Computed values

P63mc phase of GaN incorporating 1.2×10²¹ Bi atoms per cm³ in place of 2.78% of its N atoms, periodic array of neutral dopants, at the undoped r2SCAN lattice, no spin-orbit coupling by TASK on r2SCAN geometries (remark: not checked against measurements) => E<sub>V</sub>(doped) − E<sub>V</sub>(undoped) with the host cores aligned -0.149 eV, Bloch spectral weight of the VB edge 79 %, bismuth character of the valence band edge 1.0 %, shift of the conduction band minimum on doping, referenced to the host atomic cores -0.008 eV, Bloch character retained by the conduction band edge 92 %, atom-projected weight of Bi at the conduction band edge E<sub>C</sub> 0.8 %
Mg<sub>3</sub>CdTe<sub>4</sub> [#215], substitutional antimony impurity at the tellurium site, an ordered alloy by r2SCAN+rVV10 => Bader charge on Sb for defect charge state q = +3 -0.29 e, Bader charge on Sb for defect charge state q = +2 -0.67 e, Bader charge on Sb for defect charge state q = 0 -1.28 e, Bader charge on Sb for defect charge state q = -1 -1.69 e
bixbyite In2O3 [Ia-3], C on O's site, net spin 0 μB at charge +6 and 1 μB at charge +5 by HSE06 hybrid DFT (remark: it has rearranged away from the named sites; one charge is never the lowest (negative U); an unsure charge correction; such energies were too low in their lab check) => vertical optical transition energy for electron ionization at q = +5 1.74 eV
Langmuir–Hinshelwood step Rh(CH<sub>2</sub>CHCH<sub>2</sub>)(CO)<sub>2</sub>* + O* → Rh(CH<sub>2</sub>CHCH)(CO)<sub>2</sub>* + OH* on the (211) surface of Rh precovered with 7.5 O per nm², 1.07 nm² cell by RPBE//rev-vdW-DF2 (remark: the layer rearranges into a higher form than its reference, and a lower one may exist) => activation barrier from reactants adsorbed at infinite separation 1.03 eV
(001)-oriented polar orthorhombic Hf<sub>0.5</sub>Zr<sub>0.5</sub>O<sub>2</sub> (space group Pca2_1) between short-circuited (110)-oriented tungsten electrodes, 8 cation planes thick, ordered alloy, bcc W strained to fit the film, single domain, polarization counted from cubic fluorite, with Si in place of all the outermost cations at its top interface, polarized toward the top interface by RPBE on r2SCAN+rVV10 geometries (remark: not checked against measurements) => E<sub>⊥</sub> in the film (normal to the film plane, negative if opposing P) -0.6 MV/cm
amorphous HfO2 with 6.7 OH per nm², then modified (OH replaced by Cl: 5.0 per nm²), recoil ejection of HfCl from the surface, kick along the outward normal to the group HfCl as a whole, which has 3 Hf-O and 2 Hf-Cl bonds to the surface and whose Hf lies 2.36 Å below the highest atom, 1.19 nm² cell at 0 K, one trajectory after a recoil of 13.25 eV by r2SCAN molecular dynamics (remark: may be off, as the trajectory didn't conserve energy well; a learned potential made the glass) => change in potential energy ΔU at t = 200.73 fs 10.50 eV, change in potential energy ΔU at t = 265.23 fs 9.86 eV
RuTi [#221], vacancy-assisted scandium migration, starting from Sc on Ru's site and a vacancy of Ru, whose lowest pair has Sc moved to Ti's site by r2SCAN meta-GGA (remark: a structure wasn't relaxed in its final electronic state) => Bader charge on Sc in the most stable configuration 1.45 e, magnetic moment of Sc in the lowest-energy state 0.08 μ_B, ΔV<sub>rel</sub> (ground state) 4.1 Å³, minimum Sc-Ru distance in the ground state 2.67 Å, minimum Sc-Ti distance in the ground state 2.85 Å
the reaction CuI* → Cu* + I* on Al-terminated θ-CuAl2(001) precovered with 6.8 CH3 per nm², 1.46 nm² cell by rev-vdW-DF2 (remark: this method puts whole depositions too far uphill; the surface itself rearranges; the layer rearranges into a higher form than its reference, and a lower one may exist; an adsorbed atom has sunk below the surface) => ΔE of reaction with adsorbates at infinite separation -0.10 eV